Simulation summary

r2SCAN on HSE06 geometries gives a Te substitutional on O in bixbyite indium oxide (charge +1, spin 1/2, about C1 symmetry, nucleus: In with 6 O at 2.13 to 2.22 Å, 5.51 Å from the atom with the most spin) (remark: this charge is never the stable one; the isotropic part lacks core polarization) an isotropic part of the ¹¹⁵In hyperfine interaction of 62.0 MHz and a ¹¹⁵In dipolar hyperfine coupling T (A∥ = A_iso + 2T) of 1.58 MHz.
DD-PBE0 on HSE06 geometries predicts that a Li substitutional on Zn complexed with the F interstitial in IGZO (space group P2/m) (Ga and Zn ordered in rows, charge -1, spin 1/2, about C1 symmetry, nucleus: In with 6 O at 2.14 to 2.23 Å, 5.04 Å from the atom with the most spin) (remark: the isotropic part lacks core polarization) has an isotropic part of the ¹¹⁵In hyperfine interaction of -3.76 MHz and a ¹¹⁵In dipolar hyperfine coupling T (A∥ = A_iso + 2T) of 0.17 MHz.
PBEsol on HSE06 geometries gives an O substitutional on P complexed with the H interstitial in cubic indium phosphide (space group F4̄3m) (charge +1, spin 1/2, about C3v symmetry, nucleus: In with 1 H at 2.42 Å and 3 P at 2.54 Å, 2.42 Å from the atom with the most spin) (remark: this charge is never the stable one; the isotropic part lacks core polarization) an isotropic part of the ¹¹⁵In hyperfine interaction of 871 MHz and a ¹¹⁵In dipolar hyperfine coupling T (A∥ = A_iso + 2T) of 107 MHz.
PBEsol on HSE06 geometries gives In on Ga's site next to a vacancy of Ga in beta-Ga2O3 (space group C2/m) (charge -2, spin 1/2, on the Ga site with 4 O at a mean 1.84 Å and the Ga site with 6 O at a mean 2.00 Å, about Cs symmetry, nucleus: In with 6 O at 2.08 to 2.23 Å, part of the defect, 6.8 Å from the atom with the most spin) (remark: the isotropic part lacks core polarization) an isotropic part of the ¹¹⁵In hyperfine interaction of -1.42 MHz and a ¹¹⁵In dipolar hyperfine coupling T (A∥ = A_iso + 2T) of 0.11 MHz.
DD-PBE0 on HSE06 geometries gives a F substitutional on O complexed with an In substitutional on Hf in monoclinic hafnium oxide (space group P2₁/c) (charge -1, spin 1/2, on the O site with 3 Hf at a mean 2.08 Å, about C1 symmetry, nucleus: In with 6 O at 2.16 to 2.41 Å and 1 F at 2.28 Å, part of the defect and with the most spin) (remark: this charge is never the stable one; the isotropic part lacks core polarization) an isotropic part of the ¹¹⁵In hyperfine interaction of 12797 MHz and a ¹¹⁵In dipolar hyperfine coupling T (A∥ = A_iso + 2T) of 12.2 MHz.